{"formula": "KMgBO3", "sg": "P213", "xc": "HSE", "calculated direct band gap [eV]": 6.42}
{"formula": "tetragonal Hf2N2Te", "sg": "P4_2/mmc", "xc": "r²SCAN", "bulk modulus K [GPa]": 124}
{"formula": "triclinic CaBi7V8O32", "sg": "P1", "xc": "r²SCAN", "cell volume per atom [Å^3/atom]": 13.2}
{"formula": "trigonal AlSi3C3N", "sg": "P3m1", "xc": "r²SCAN", "calculated direct band gap [eV]": 3.70}
{"formula": "epsilon-Cu3Sn", "sg": "Pmmn", "case": "(021) surface", "xc": "r2SCAN+rVV10", "WF [eV]": 4.53}
{"formula": "monoclinic Y2Zn3N4", "sg": "P2_1/m", "xc": "HSE", "calculated band gap E_g [eV]": 2.60}
{"formula": "tetragonal VSbO5", "sg": "P4_12_12", "xc": "r2SCAN+rVV10", "enthalpy of formation [eV per atom]": -2.01}
{"formula": "orthorhombic Ti4SiN2", "sg": "Cmcm", "case": "dilute-limit Cu incorporation", "xc": "r²SCAN", "solution energy of Cu [eV]": 0.11, "E_sol(Cu) at the solubility limit [eV]": 0.12, "change in crystal volume on incorporating a single copper impurity [Å3]": -0.3, "enthalpy of solution at saturation relative to that from the pure element [eV]": 0.01}
{"formula": "tetragonal In4Se5S", "sg": "I-4m2", "xc": "HSE", "calculated direct band gap [eV]": 1.19}
{"formula": "tetragonal Ca3HgMo4O16", "sg": "P-4", "xc": "r2SCAN+rVV10", "enthalpy of formation [eV per atom]": -2.50}
{"formula": "L21 Fe2NbAl", "xc": "r²SCAN", "shear modulus G [GPa]": 148, "Young's modulus [GPa]": 365}
{"formula": "PaNi", "sg": "Cmcm", "xc": "r²SCAN", "shear modulus G [GPa]": 29, "Young's modulus [GPa]": 80}
{"formula": "rhombohedral Rb2Mg7Mo12O32", "sg": "R-3m", "xc": "r²SCAN", "total magnetic moment per atom [μB per atom]": 0.00}
{"formula": "orthorhombic VSe2", "sg": "Pnnm", "xc": "HSE", "calculated band gap E_g [eV]": 1.62}
{"formula": "cubic Nb3Ag", "sg": "Pm-3n", "xc": "r²SCAN", "bulk modulus K [GPa]": 173}
{"formula": "triclinic Te3SO12", "sg": "P-1", "xc": "HSE", "calculated band gap E_g [eV]": 2.01}